Calculated properties

Within MACE-MPA-0 (machine-learned potential), Ru2Ir in Immm is found to have a heat of formation of 0.02 eV atom⁻¹.
A V_Cr (q = 0) center in monoclinic chromium phosphorus tetrasulfide in C2/m (periodic cell with 36 atoms) was studied in r²SCAN+rVV10, where its net spin magnetization integrated over the cell equals 12 μB and its largest atomic spin magnetic moment equals 2.702 μB.
A (110) film of GaAlN2 (about 10 Å thick ({100} on the underlying cubic axes), with In for the outermost Al) was studied in DFT (LDA), where its computed band gap Eg equals 0.00 eV.
A V_Ta (q = 0) center in cubic TaCoW2 in F-43m (vs. pure elements, 32 atoms/cell) was studied in DFT (r2SCAN) (remark: not the ground state), where its ΔEf equals 3.66 eV.
The (001) surface of GeSiO4 in P21/c (4.7 Å film) was studied in PBEsol+D3 (remark: doubtful: it includes the strain energy of another functional's geometry), where its surface energy σ equals 1.60 J/m2.
Within PBE+D3(BJ), 1T-tantalum(IV) selenide (ε_biaxial = -2.25%, strain plane (0001)) is found to have a length of lattice vector a of 3.361 Å and a cell parameter along the c axis of 6.226 Å. Experimentally, unstrained TaSe2 (CdI2 type, P-3m1) has a = 3.48 Å.
The (010) surface of alumotantite (aluminum orthotantalate) (11.3 Å slab) was studied in HSE06@PBE, where its computed direct gap Eg,dir equals 5.406 eV.
Within RPBE, the (010) surface of orthorhombic BAlN2 in Pmn21 (20.2 Å slab) is found to have an electron affinity (EA) of 4.48 eV.
Within DFT (r2SCAN), the (111) surface of NaPb3 in Pm-3m (8.4 Å film) is found to have a work function of 3.73 eV.
monoclinic MgCd7S4Te2Se2 in Pm was studied in PET-MAD-S 1.6+D3(BJ) (machine-learned potential), where its average volume per atom equals 27.7 Å³/atom.
A v_C (q = 0) center (next to 3 Si and 1 V) in trigonal VWSi2C4 in P3m1 (periodic cell with 32 atoms) was studied in DFT (r2SCAN), where its N(E) within ~0.4 eV of EF equals 0.440 states/eV per atom.
Within DFT (LDA), the (10-10) surface of hexagonal MoAl5 in P6322 (8.5 Å slab) (remark: doubtful: it includes the strain energy of another functional's geometry) is found to have a surface energy σ of 2.19 J/m2.
Within DFT (r2SCAN), rhombohedral cobalt titanium trioxide in R-3 (remark: doubtful: it includes the strain energy of another functional's geometry) is found to have a heat of formation of -2.46 eV atom⁻¹. In the lab, it shows a formation enthalpy of -291.5 kcal/mol (298 K).
Within r²SCAN+D3(BJ), a 2D sheet of monoclinic Mg2ZnCl6 in C2/m (number of layers: 1) is found to have an IP of 8.46 eV.
Within HSE06@PBE, monoclinic Nb2SeS3Br4 in Cm is found to have a computed band gap Eg of 2.03 eV.
Within GLLB-SC, 3C-carborundum is found to have a computed direct gap Eg,dir of 5.601 eV. In the lab, it shows a smallest direct gap of 6.0 eV (cubic, 300 K).